When La3Si2N3O4 (Immm) (biaxially strained by +2.25% in the (001) plane) is calculated with DFT-PBE, the lattice constant a is 3.724 Å, the lattice constant b is 3.811 Å, the lattice constant c is 20.79 Å, the density is 6.519 g/cm³, the mean distance to the nearest neighbour is 2.110 Å and the shortest distance from Si to its first shell of neighbours is 1.770 Å. We ran DFT-PBE on PbCd2SSe2 (P-3m1) (biaxially strained by +3.6% in the (0001) plane) and found that its lattice constant a is 4.253 Å, its lattice constant c is 9.758 Å, its density is 6.757 g/cm³, its mean distance to the nearest neighbour is 2.911 Å, its shortest distance from S to its first shell of neighbours is 2.863 Å and its longest distance from S to its first shell of neighbours is 2.863 Å. We ran DFT-PBE on Ba2ZrPbO6 (P4/mmm) and found that its lattice constant a is 6.033 Å, its lattice constant c is 4.288 Å, its density is 7.119 g/cm³, its mean distance to the nearest neighbour is 2.289 Å, its shortest distance from O to its first shell of neighbours is 2.085 Å and its longest distance from O to its first shell of neighbours is 2.181 Å. In experiments on Pd2Ge (Fe2P type, P-62m) at ambient pressure, the density is 10.69 g/cm³ (X-ray density). When Pd2Ge (P63/mmc) (under an applied pressure of 2.5 GPa) is calculated with DFT-PBEsol, the lattice constant a is 4.255 Å, the lattice constant c is 5.523 Å, the density is 10.95 g/cm³, the mean distance to the nearest neighbour is 2.558 Å, the shortest distance from Ge to its first shell of neighbours is 2.457 Å and the longest distance from Ge to its first shell of neighbours is 2.818 Å. We ran DFT-r2SCAN on TiSn3S8 (R-3m) and found that its lattice constant a is 7.371 Å, its lattice constant c is 17.48 Å, its density is 3.999 g/cm³ and its mean distance to the nearest neighbour is 2.511 Å. When ZrHfSi2 (Pmmm) is calculated with DFT (LDA), the lattice constant a is 3.811 Å, the lattice constant b is 3.828 Å, the lattice constant c is 4.607 Å, the density is 8.052 g/cm³ and the mean distance to the nearest neighbour is 2.701 Å. When ordered Na0.5Li0.5V2O4 (P-1) is calculated with PBE+U, the lattice constant a is 6.083 Å, the lattice constant b is 6.089 Å and the lattice constant c is 10.48 Å. When SrF2 (cubic, Fm-3m) is measured, the density is 4.277 g/cm³ (single crystal, 300 K). We ran DFT-PBE on cotunnite strontium fluoride and found that its lattice constant a is 6.377 Å, its lattice constant b is 3.853 Å, its lattice constant c is 7.501 Å, its density is 4.527 g/cm³ and its mean distance to the nearest neighbour is 2.484 Å.